Calculated properties

Crystal; System; Method; Remark; ¹⁷O NMR quadrupolar coupling parameter C_Q [MHz]
low-density amorphous InGaZnO₄ (5.24 g/cm³); "O atom (bonded to 1 In, 1 Ga and 2 Zn; 3.03 Å from the defect) at an O vacancy (charge 0; the missing O was bonded to 1 In, 1 Ga and 2 Zn; nearest metals Ga at 1.5 Å, In at 1.9 Å, Zn at 2.4 Å, Zn at 2.5 Å and Zn at 3.6 Å)"; HSE06 on r²SCAN geometries; "such values missed their lab check; a learned potential made the glass"; 4.22